DFT results

DFT (r2SCAN) gives an O vacancy in amorphous In-Zn oxide (In:Zn = 5:1) (174-atom sample no. 5) (remark: a learned potential made the glass; not checked against measurements) a site-averaged energy over all O sites above the lowest-energy form found, q = +2, locally relaxed of 1.12 eV and a site-to-site standard deviation of the energy across all O sites, charge state +2, local relaxation only of 0.55 eV. binary-encounter-Bethe (BEB) theory on Hartree-Fock orbitals with an ωB97M-V threshold gives gaseous SiH(OEt) (name: ethoxohydridosilicon) (remark: not checked against measurements) a total ionisation cross section σ_ion for 70 eV electrons of 10.4 Å², a total ionisation cross section σ_ion for 100 eV electrons of 10.0 Å², a total ionisation cross section σ_ion for 200 eV electrons of 7.92 Å², a total ionisation cross section σ_ion for 500 eV electrons of 4.63 Å² and a total ionisation cross section σ_ion for 1000 eV electrons of 2.80 Å². scalar-relativistic CCSD(T) predicts that an isolated pair of neutral N and Ir atoms (lowest electronic state found, head-on collision, by centre-of-mass energy) (remark: not checked against measurements) has a closest-approach distance at 300 eV of 0.666 angstrom, a closest-approach distance at 1000 eV of 0.4666 angstrom and a closest-approach distance at 3000 eV of 0.3147 angstrom. r²SCAN+rVV10 gives hydroxylated bixbyite In2O3(111) with a bridging OH coverage of 3.4 per nm², in which 1.1 OH per nm² have been replaced by F (1.78 nm² surface cell) a mean Bader charge before modification of surface In bonded to 1 F of the added atoms of 1.97 e, a mean net atomic charge (Bader) after modification, surface In with 1 added F neighbours of 1.99 e, an average initial length of the In–O back bonds left unbroken by the modification, for surface In atoms that bond to 1 added F of 2.204 angstrom and a mean In–O back-bond length after modification, intact back bonds of surface In bonded to 1 added F of 2.196 angstrom. ωB97M-V//ωB97X-D3(BJ) gives the dissociation of RuOBr⁻ into RuO and Br⁻ in the gas phase (remark: not checked against measurements) a dissociation energy at 0 K of 2.40 eV. rev-vdW-DF2 predicts that 2L H-MoTe2 (parallel, AbA BcB) (vertical pressure Pz = 2 GPa, site labels in bottom-up order, uppercase anions) (remark: not checked against measurements) has a valence band edge referenced to the upper vacuum level of -4.877 eV and a conduction band minimum relative to the top vacuum level of -4.099 eV. HSE06 ΔSCF on r²SCAN+rVV10 geometries predicts that a C atom (bonded to 2 H, and to O and Al of the surface) of intact adsorbed CH2 on amorphous Al2O3 with a surface OH density of 7.2 nm⁻² (surface concentration Γ = 0.90 nm⁻²) (remark: one small patch, and a learned potential made the glass; the surface is metastable, as it has a lower form; at best metastable, as a reacted form is lower; a bond of the surface opens) has a C 1s BE (vs. E_vac of the adsorbate-free surface, one-point calibration to experiment) of 290.46 eV. ωB97M-V//ωB97X-D3(BJ) predicts that the gas-phase ion-pair formation e⁻ + SiEtF3 → SiEtF2⁺ + F⁻ + e⁻ (remark: not checked against measurements) has a thermodynamic energy threshold E_thr at 0 K of 11.09 eV. r²SCAN+rVV10 predicts that a single Ni atom on unsupported pristine trigonal-prismatic (1H) monolayer WSe2 at 2% equibiaxial tensile strain (remark: not checked against measurements) has a penetration barrier through the sheet from the landing site of 1.10 eV. rev-vdW-DF2 gives CN on Si-terminated Mo3Si(110) (remark: this method missed its lab check) a formation energy E_f with respect to gaseous CH4, NH3 and H2 of 2.50 eV. r²SCAN+rVV10 predicts that the etch step (*Si)(*SiF)2SiF + H2O(g) → (*Si)(*SiF)SiF(OH) + *SiHF (H2O breaking the Si-Si chain bond) on F-terminated Si(110) (one F per surface Si atom) (1.25 nm² surface cell) (remark: this method missed its lab check on barriers) has an Ea (from the adsorbed state) of 2.89 eV, a transition-state energy relative to the separated reactants of 2.46 eV and a backward activation energy Ea,b of 2.69 eV. DFT (r2SCAN) predicts that an O vacancy (charge +1; the missing O was bonded to 2 Ga and 1 Zn; nearest metals Ga at 1.6 Å, Ga at 1.8 Å, Zn at 2.5 Å, Ga at 3.0 Å and Zn at 3.3 Å) in amorphous Ga-Zn mixed oxide with a molar Ga-to-Zn ratio of 1:1 (remark: not checked against measurements; a learned potential made the glass; this form is never the stable one in HSE06) has a standard deviation of the full EPR spectrum due to In, Ga and H hyperfine splittings of 85.9 mT, an rms width of the whole ESR spectrum from In, Ga and H hyperfine coupling with the dominant nucleus omitted of 16.0 mT and an effective fraction of the ~160-atom cell over which the spin is delocalised (participation ratio) of 0.041.